{"formula": "ScAlN2 (100) [wurtzite (11-20)] covered by ZnSiN2 (120)", "xc": "r2SCAN+rVV10", "work of separation [J/m²]": 2.17, "shortest distance across [Å]": 1.54, "interface dipole [eV]": 0.744}
{"formula": "Rb2Te (111) covered by CaNb2O4 (010)", "xc": "r2SCAN+rVV10", "work of separation [J/m²]": 0.970, "shortest distance across [Å]": 2.63, "interface dipole [eV]": 1.36}
{"formula": "cubic GaN (110) covered by ZnWO4 (010)", "xc": "r2SCAN+rVV10", "work of separation [J/m²]": 0.820, "shortest distance across [Å]": 2.07, "interface dipole [eV]": -0.335}
{"formula": "P213 CoSi(110) on Pm-3m YAg(110)", "xc": "r2SCAN+rVV10", "work of separation [J/m²]": 2.95, "shortest distance across [Å]": 2.56, "contact potential [eV]": 1.73}
{"formula": "P63/mmc PdTe(10-10) on Pm-3m AuZn(100)", "xc": "r2SCAN+rVV10", "work of separation [J/m²]": 1.43, "shortest distance across [Å]": 2.53, "contact potential [eV]": 0.593}
{"formula": "trigonal La2O3 (0001) covered by SrZn2P2 (0001)", "xc": "r2SCAN+rVV10", "work of separation [J/m²]": 1.49, "shortest distance across [Å]": 2.05, "interface dipole [eV]": 1.56}
{"formula": "SrMg (111) covered by Ti2AlC (0001)", "xc": "r2SCAN+rVV10", "work of separation [J/m²]": 2.31, "shortest distance across [Å]": 2.96, "contact potential [eV]": 1.76}
{"formula": "SrO (100) covered by Ba3SiO5 (001)", "xc": "r2SCAN+rVV10", "work of separation [J/m²]": 0.585, "shortest distance across [Å]": 2.42, "interface dipole [eV]": -0.582}
{"formula": "PdCu3 (111) covered by Al (111)", "xc": "r2SCAN+rVV10", "work of separation [J/m²]": 3.37, "shortest distance across [Å]": 2.37, "contact potential [eV]": -0.723}
{"formula": "RbLuO2 (0001) covered by CaS (100)", "xc": "r2SCAN+rVV10", "work of separation [J/m²]": 0.176, "shortest distance across [Å]": 3.78, "interface dipole [eV]": 0.579}
{"formula": "BaTiF6 (11-20) covered by ZrSi2 (021), lattice match 3", "xc": "r2SCAN+rVV10", "remark": "this method failed a lab check: work of separation", "work of separation [J/m²]": 0.243}
{"formula": "InAs (110) covered by Gd3Ga5O12 (110)", "xc": "r2SCAN+rVV10", "work of separation [J/m²]": 1.04, "shortest distance across [Å]": 2.03, "interface dipole [eV]": -0.758}
{"formula": "Ru (10-10) covered by cubic La (100), lattice match 4", "xc": "r2SCAN+rVV10", "work of separation [J/m²]": 3.78, "shortest distance across [Å]": 2.58, "contact potential [eV]": -2.05}
{"formula": "Si (110) covered by Sc2Se3 (001)", "xc": "r2SCAN+rVV10", "work of separation [J/m²]": 1.40, "shortest distance across [Å]": 2.38, "interface dipole [eV]": -0.789}
{"formula": "PtS2 (0001) covered by Hf (0001)", "xc": "r2SCAN+rVV10", "remark": "this method failed a lab check: work of separation", "work of separation [J/m²]": 2.60}
{"formula": "SiB3 (010) covered by ZnTe (110)", "xc": "r2SCAN+rVV10", "work of separation [J/m²]": 1.30, "shortest distance across [Å]": 2.33, "interface dipole [eV]": -0.298}
{"formula": "NaMgAs (101) covered by monoclinic ZrO2 (110)", "xc": "r2SCAN+rVV10", "work of separation [J/m²]": 1.08, "shortest distance across [Å]": 1.93, "interface dipole [eV]": 0.272}
{"formula": "ThN (111) covered by W2C (101)", "xc": "r2SCAN+rVV10", "work of separation [J/m²]": 3.88, "shortest distance across [Å]": 2.57, "contact potential [eV]": 0.710}
{"formula": "Na2O (110) covered by GaP (110)", "xc": "r2SCAN+rVV10", "work of separation [J/m²]": 1.60, "shortest distance across [Å]": 1.97, "interface dipole [eV]": 3.43}
{"formula": "Fm-3m NdSb(100) on R-3 In6WO12(11-20)", "xc": "r2SCAN+rVV10", "remark": "this method failed a lab check: work of separation", "work of separation [J/m²]": 1.32}
{"formula": "Ba3W2O9 (01-12) covered by Al (111)", "xc": "r2SCAN+rVV10", "remark": "this method failed a lab check: work of separation", "work of separation [J/m²]": 0.636}
{"formula": "Cmce P(010) on F-43m CdTe(110)", "xc": "r2SCAN+rVV10", "work of separation [J/m²]": 0.222, "shortest distance across [Å]": 3.60, "interface dipole [eV]": 0.166}
{"formula": "BaMg2P2 (0001) covered by BaZnO2 (0001)", "xc": "r2SCAN+rVV10", "work of separation [J/m²]": 1.86, "shortest distance across [Å]": 1.88, "interface dipole [eV]": -0.306}
{"formula": "K2Se (111) covered by TiAl3 (001), lattice match 3", "xc": "r2SCAN+rVV10", "remark": "this method failed a lab check: work of separation", "work of separation [J/m²]": 0.346}
{"formula": "Fd-3m Lu2Ti2O7(110) on Pbam Pb3O4(100)", "xc": "r2SCAN+rVV10", "work of separation [J/m²]": 0.966, "shortest distance across [Å]": 2.05, "interface dipole [eV]": -0.0642}
{"formula": "ZnSe (110) covered by BaAg2 (011)", "xc": "r2SCAN+rVV10", "remark": "this method failed a lab check: work of separation", "work of separation [J/m²]": 0.886}
{"formula": "Fd-3m La2Hf2O7(110) on Fm-3m GeTe(110)", "xc": "r2SCAN+rVV10", "work of separation [J/m²]": 0.486, "shortest distance across [Å]": 1.86, "interface dipole [eV]": -1.32}
{"formula": "AgScO2 (0001) covered by MoSe2 (0001)", "xc": "r2SCAN+rVV10", "work of separation [J/m²]": 0.955, "shortest distance across [Å]": 2.47, "interface dipole [eV]": 0.323}
{"formula": "PbZrO3 (011) covered by TiN (100), lattice match 2", "xc": "r2SCAN+rVV10", "remark": "this method failed a lab check: work of separation", "work of separation [J/m²]": 1.22}
{"formula": "monoclinic HfO2 (11-1) covered by TaON (11-1)", "xc": "r2SCAN+rVV10", "work of separation [J/m²]": 3.18, "shortest distance across [Å]": 1.98, "interface dipole [eV]": 0.325}
{"formula": "Bi2Se2S bilayer", "xc": "r2SCAN+rVV10", "remark": "this method failed a lab check: work of separation", "work of separation [J/m²]": 0.287}
{"formula": "Cd (0001)–HfO2 (100) (polar orthorhombic hafnia structure) interface", "xc": "r2SCAN+rVV10", "remark": "this method failed a lab check: a work of adhesion's change between two substrates", "work of separation [J/m²]": 0.500, "work of adhesion (at most twice the metal's surface energy) [J/m²]": 0.497, "contact angle [degrees]": 85.3}